DFT results

We ran PBEsol (partly with r2SCAN force constants) + T-matrix and Boltzmann transport on Re on C's site in 4H-SiC (space group P63mc) (4H polytype, quasi-cubic (k) C site, charge +3, Re relaxed off the site, no free-carrier scattering, 1e20 defects/cm³, 300 K, relaxation-time approximation) (remark: the same calculation in r2SCAN missed its lab check on dopants that give free carriers; the defect's scattering is probably a little low; from a small supercell, whose images affect the defect strongly) and found that its frequency below which phonons contribute 50% of κL is 2.0 THz and its phonon MFP at 50% thermal conductivity accumulation is 730 nm.